DFT results

free-standing HfO2 slab (parent phase: polar orthorhombic Pca21, orientation: (001), cation layers: 6), polar axis: c, cell: 1x2 (52 Å²), adsorbates: OH⁻ (positive face) and H⁺ (negative face), pairs per cell: 2 by r2SCAN+rVV10 (remark: not checked against measurements; rough, as the bare film leaves this phase) → energy change from the bare film (per pair of charges put on the faces, taking up H2O, negative if favorable) -1.352 eV
a free-standing (001) film of 2 cation layers cut from tetragonal (P42/nmc) ZrO2, indexed on a 3.6 × 3.6 × 5.2 Å cell, with 2 H2O taken up on each face per 26 Å² cell by HSE06 on r2SCAN+rVV10 geometries (remark: the same calculation in r2SCAN+rVV10 missed its lab check; the film left that phase as it relaxed, and what it became depends on the search) → energy change from the bare film (per H2O taken up, negative if favorable) -0.995 eV
free-standing Hf0.5Zr0.5O2 slab (parent phase: polar orthorhombic Pca21, orientation: (111), cation layers: 5), [001] polar axis, Hf and Zr on alternating atomic planes, H2O adsorbed on both surfaces at 3 per 45 Å² each by one-shot HSE06 on r2SCAN+rVV10 orbitals and geometries (remark: the same calculation in r2SCAN+rVV10 missed its lab check; includes the effect of the field from its faces' net charge) → energy change from the bare film (per H2O taken up, negative if favorable) -1.123 eV